Computed values

Crystal & Space group & System & Method & Remark & Result & experiment \\
\hline
Pt₂Pd₅Al & Pbam & neutral Pt-site vacancy, simulation box of 32 atoms & r2SCAN+SOC & - & mean density of states in a window of roughly ±0.4 eV centred on E_F 0.938 states/eV per atom & - \\
AgAu₃C₄N₄S₄ & P1 & - & r²SCAN & - & CBM effective mass 0.51 m₀ & - \\
Ca₂AlSi & Amm2 & (010) facet, t_film = 19.9 Å & HISS & - & mean density of states in a window of roughly ±0.2 eV centred on E_F 0.257 states/eV per atom & - \\
RhPt₂B & Pmmn & neutral Rh-site vacancy, simulation box of 32 atoms & HSE12s & - & mean density of states in a window of roughly ±0.4 eV centred on E_F 0.460 states/eV per atom & - \\
K₂HfH₆ & P6̄2m & (101̄0) facet, t_film = 10.9 Å & PBEsol & - & theoretical bandgap 3.31 eV & - \\
Zr₂TiMoSe₈ & C2/m & - & rVV10 & without LO-TO splitting & top zone-centre optical mode 265 cm-1 & - \\
K₃F₂Br & Immm & (100) facet, t_film = 8.5 Å & r2SCAN+SOC & - & electron affinity 0.90 eV & - \\
IGZO & R3m & Hg substituting for In, 1 in every 4 substituted & LDA & doubtful: it includes the strain energy of another functional's geometry & energy of substitution 4.45 eV & - \\
Ba₂NiZn & R3m & (112̄0) facet, t_film = 4.3 Å & HSE06 & - & work function Φ 2.34 eV & - \\
HfTi₃N₄ & I4/mmm & neutral Ti-site vacancy (site 2 of 2), simulation box of 32 atoms & r²SCAN & - & mean density of states in a window of roughly ±0.4 eV centred on E_F 0.371 states/eV per atom & - \\
In2Ga2BAs5 & Cm & - & MACE-MPA-0 (machine-learned potential) & without LO-TO splitting & top zone-centre optical mode 428 cm-1 & - \\
Sc₂CrC₂ & C2/m & (001) facet, t_film = 22.0 Å & r²SCAN & - & work function Φ 3.24 eV & - \\
As₂S₂Se & P2₁/c & - & rVV10 & doubtful: it relaxed to a cell whose proportions differ from the given one's by over 8% & volume 24.7 Å3/atom & - \\
β-silver aluminate & - & Nb substituting for Ag, 1 in every 8 substituted & SevenNet-0 (machine-learned potential) & - & energy of substitution -0.20 eV & - \\
HfMnAu4 & P4/mmm & W substituting for Hf, 1 in 4 & PBEsol+DMFT & - & highest long-lived on-site d-electron moment in the paramagnetic (PM) phase 3.929 μB; max. d-shell μ_inst 4.012 μB & - \\
InGa₅Sb₆ & P1 & Pb substituting for In, 1 in every 4 substituted & SOGGA11 & doubtful: it includes the strain energy of another functional's geometry & energy of substitution 0.85 eV & - \\
Li4MoO5 & P-1 & H substituting for O (site 2 of 5), 1 in 20 & r2SCAN+D3(BJ)-ATM & - & energy of substitution 4.04 eV & - \\
CrPt₆Sb & P4/mmm & neutral Cr-on-Sb antisite defect, simulation box of 32 atoms & HSE06 & - & mean density of states in a window of roughly ±0.4 eV centred on E_F 0.445 states/eV per atom; near-E_F spin polarization 6.08 %; net spin magnetic moment per cell 22.43 μB; max. atomic spin moment m_s 3.402 μB & - \\
SrZn₂Ge₂ & P4/nmm & (100) facet, t_film = 6.5 Å & LDA & doubtful: it includes the strain energy of another functional's geometry & surface energy γ 0.97 J m⁻² & - \\
BaMg₆Au₄ & P6̄m2 & - & vdW-DF3-opt1 & doubtful: it includes the strain energy of another functional's geometry & E_form -0.59 eV/atom & - \\
Pt₅In₂ & Cccm & (110) facet, t_film = 11.9 Å & PBEsol & - & surface energy γ 1.41 J m⁻² & - \\
ScGaO3 & C2/c & P substituting for O (next to 1 Ga and 2 Sc), 1 in 24 & r²SCAN & doubtful & theoretical largest E_g near the Fermi energy 1.327 eV & - \\
LiZn2AlO4 & I-42m & Pb substituting for Al, 1 in 5 & HSE06 & doubtful: it includes the strain energy of another functional's geometry & energy of substitution 7.16 eV & - \\
In3Al5PAs7 & Cm & neutral Al-on-As antisite (site 7 of 7), 48-atom cell & PBEsol & doubtful: the moment doesn't fit the electron count, so bands are partly filled on this k-mesh & theoretical energy gap between occupied and unoccupied states 0.000 eV & - \\
molybdenum mononitride & P6₃/mmc & - & r²SCAN & - & mean density of states in a window of roughly ±0.4 eV centred on E_F 0.413 states/eV per atom & - \\
Zn₃Cd₃S₄Se₂ & P1 & - & PBEsol & - & theoretical bandgap 1.04 eV & - \\
Au₃Sb₂ & Ibam & (010) facet, t_film = 17.0 Å & PBEsol & - & work function Φ 4.52 eV & - \\
NbSn₂S₆ & P3̄1m & - & r²SCAN & doubtful: it includes the strain energy of another functional's geometry & E_form -0.68 eV/atom & - \\
Mo₄TeS₇ & R3m & - & r2SCAN+rVV10 & - & crystal density 5.297 g/cm^3; mean nearest-neighbour distance 2.431 Å; cell length a 6.426 Å; length of lattice vector c 19.35 Å; S–neighbour distance averaged over the 3 closest atoms 2.408 Å; Te–neighbour distance averaged over the 3 closest atoms 2.700 Å & - \\
YNiZn₃ & P2₁/m & (001) facet, t_film = 13.0 Å & SevenNet-l3i5 (machine-learned potential) & - & surface energy γ 0.88 J m⁻² & - \\
zinc oxide & I4/m & (110) facet, t_film = 17.4 Å & PBEsol & - & valence band maximum below the vacuum level 5.91 eV & ZnO (P63mc): ionisation energy 7.4 eV \\
V₂CS & R3̄m & P substituting for S, 1 in every 7 substituted & r²SCAN & - & energy of substitution 0.80 eV & - \\